Within hybrid DFT (HSE06), interstitial C in monoclinic HfO2 [P21/c] (net spin 1 μB at charge -3 and 0 μB at charge -4, in a metastable form at charge -4) (remark: one charge is never the lowest (negative U); the same atoms are lower as another defect; the host also self-traps holes; such energies were too low in their lab check) is found to have a vertical transition energy for radiative hole capture, initial charge state -4 of 2.87 eV.